First-principles data

| Formula | Space group | Theory | Lowest zone-centre optic mode frequency (negative when imaginary) [cm^-1] |
|---|---|---|---|
| In2MgN4Ti | P-6m2, #187 | DFT-PBEsol | 88.53 |
| HgRu2Si | P4/mmm, #123 | DFT-PBE | 96.91 |
| Ga4AlP5 | R3m | DFT (LDA) | 58.85 |
| C2SiZr | R3m, #160 | PET-OMAD-S (machine-learned potential) | 141.6 |
| RuNiGe2 | Pmn21 | PET-OMat-S (machine-learned potential) | 95.74 |
| ThNi | Pnma | PET-OMat-S (machine-learned potential) | 31.48 |
| Se3TeW2 | P21/m, #11 | PET-MAD-S 1.6+D3(BJ) (machine-learned potential) | 18.80 |
| N3TaW2 | P-62m, #189 | PET-OMat-S (machine-learned potential) | 142.6 |